Task: estimate the LDA result for langasite-type CTGS.
Answer: high-frequency dielectric constant 3.56

Q: What does LDA give for barium zinc pyrophosphate (BaZnP2O7) (P-1)?
A: The high-frequency dielectric constant is 3.10.